{"formula": "CsSnAlF6", "sg": "No. 1", "xc": "PET-MAD-S 1.6+D3(BJ) (machine-learned potential)", "remark": "without LO-TO splitting", "highest optical phonon frequency at Γ [cm^-1]": 640}
{"formula": "NbVAl", "sg": "Imma", "xc": "GGA-PBEsol", "ΔEf [eV/atom]": -0.19}
{"formula": "Mg2AuAg", "sg": "No. 119", "xc": "PET-OMAD-S (machine-learned potential)", "bulk elastic modulus [GPa]": 79}
{"formula": "BaIrAsO6", "sg": "No. 149", "xc": "SOGGA", "remark": "without LO-TO splitting", "highest optical phonon frequency at Γ [cm^-1]": 708}
{"formula": "BAl2N3", "sg": "No. 44", "xc": "HSE", "calculated bandgap energy [eV]": 4.29}
{"formula": "Ga2SbN2As", "sg": "No. 156", "xc": "PET-MAD-S 1.6 (machine-learned potential)", "C44 [GPa]": 36.94, "Voigt-Reuss-Hill Poisson ratio ν_VRH": 0.368, "aggregate compressional wave velocity VP [km/s]": 4.498, "speed of sound (shear waves, polycrystal) [km/s]": 2.057, "Debye temperature derived from elastic moduli [K]": 266.8}
{"formula": "Rh2Ga2Sn", "sg": "No. 164", "xc": "GGA-PBEsol", "DOS within ~0.2 eV of EF [states/eV per atom]": 0.537, "Voigt–Reuss–Hill shear modulus [GPa]": 38.28, "E_Hill [GPa]": 105.2, "C11 [GPa]": 197.4, "C12 [GPa]": 90.82, "C13 [GPa]": 105.8}
{"formula": "ordered Sn0.5Si0.5O2", "sg": "No. 82", "case": "-3.6% strain along [100], no Poisson relaxation", "xc": "GGA-PBEsol", "strain energy per atom [meV atom⁻¹]": 3.603, "uniaxial tensile stress (negative in compression) [GPa]": -1.615}
{"formula": "Ga5AlP4Sb2", "sg": "No. 25", "xc": "HSE", "ΔEf [eV/atom]": -0.40}
{"formula": "SrPtAs2", "sg": "No. 10", "xc": "HISS", "lowest zone-centre optic mode frequency (negative when imaginary) [cm^-1]": 82.91}
{"formula": "TiSeTe", "sg": "No. 216", "xc": "PET-OMAD-S (machine-learned potential)", "bulk elastic modulus [GPa]": 46}
{"formula": "ordered K0.25Rb0.75SrBi", "sg": "No. 107", "xc": "GGA-PBEsol", "lowest zone-centre optic mode frequency (negative when imaginary) [cm^-1]": 24.78}
{"formula": "Sc2Se", "sg": "No. 129", "xc": "LDA", "calculated bandgap energy [eV]": 0.00}
{"formula": "zinc-blende BeSe", "xc": "WC", "calculated bandgap energy [eV]": 2.51, "expt.": "band gap = 4.2 eV"}
{"formula": "Nb2MoS5Se", "sg": "No. 8", "xc": "rVV10", "remark": "without LO-TO splitting", "highest optical phonon frequency at Γ [cm^-1]": 376}
{"formula": "Ba2SrCu6Ga3", "sg": "No. 12", "xc": "HSE", "remark": "doubtful", "DOS within ~0.4 eV of EF [states/eV per atom]": 0.469}
{"formula": "MgBeSi2P4", "sg": "No. 82", "xc": "r²SCAN", "atomic volume [Å³ per atom]": 18.8}
{"formula": "RaCaPd2O6", "sg": "No. 156", "xc": "GGA-PBEsol", "ΔEf [eV/atom]": -1.44}
{"formula": "K2CaZn2Te4", "sg": "No. 12", "xc": "r2SCANh", "calculated lowest direct band-gap energy E_dir [eV]": 2.228}
{"formula": "Sc6Sn2N", "sg": "No. 225", "xc": "GGA-PBEsol", "DOS within ~0.2 eV of EF [states/eV per atom]": 1.033, "Voigt–Reuss–Hill shear modulus [GPa]": 44.84, "E_Hill [GPa]": 114.8, "C11 [GPa]": 126.3, "C12 [GPa]": 67.29, "C44 [GPa]": 59.33}
{"formula": "NbRhPtZn", "sg": "I-4m2", "xc": "r²SCAN", "ΔEf [eV/atom]": -0.64}
{"formula": "Zr2SiGeTeSe", "sg": "Pmm2", "xc": "GGA-PBEsol", "atomic volume [Å³ per atom]": 19.7}
{"formula": "LaPd2Pt2Ag", "sg": "No. 44", "case": "fixed SrPd2Pt2Ag cell", "xc": "GGA-PBEsol", "DOS within ~0.2 eV of EF [states/eV per atom]": 0.750}
{"formula": "InGa2PAs2", "sg": "No. 8", "xc": "PET-OMAD-S (machine-learned potential)", "Voigt–Reuss–Hill shear modulus [GPa]": 33.17, "E_Hill [GPa]": 84.84, "Voigt-Reuss-Hill Poisson ratio ν_VRH": 0.279, "empirical-model Hv [GPa]": 5.009, "aggregate compressional wave velocity VP [km/s]": 4.592, "speed of sound (shear waves, polycrystal) [km/s]": 2.543}
{"formula": "TlInCd2F4Cl2", "sg": "No. 107", "case": "at 1 GPa", "xc": "PET-OMat-S (machine-learned potential)", "atomic volume [Å³ per atom]": 22.0}
{"formula": "ordered Ge0.125Si0.875", "sg": "No. 115", "case": "-1.5% axial strain in the [001] direction", "xc": "HSE", "calculated lowest direct band-gap energy E_dir [eV]": 1.062}
{"formula": "Ta4NbW", "sg": "C2/m", "case": "-0.8% biaxial strain in the (010) plane", "xc": "GGA-PBEsol", "atomic volume [Å³ per atom]": 17.1}
{"formula": "HgZnCdSe3", "sg": "No. 9", "case": "+1% axial strain in the [010] direction", "xc": "r²SCAN", "lowest zone-centre optic mode frequency (negative when imaginary) [cm^-1]": 26.43}
{"formula": "ScPtNiGa", "sg": "No. 187", "xc": "r2SCAN+SOC", "calculated bandgap energy [eV]": 0.00}
{"formula": "MgTiRhTl", "sg": "F-43m", "xc": "LDA", "C44 [GPa]": 52.57, "Voigt-Reuss-Hill Poisson ratio ν_VRH": 0.428}
{"formula": "BaMgSe2", "sg": "No. 59", "xc": "GGA-PBEsol", "static dielectric constant": 14.8}
{"formula": "ilmenite-type ZnSnO3", "case": "(0001) biaxial strain, ε∥ = +3%, ε⊥ = 0", "xc": "rigid-ion Morse (force field)", "strain energy per atom [meV atom⁻¹]": 23.29, "average in-plane stress (tensile positive) [GPa]": 10.26}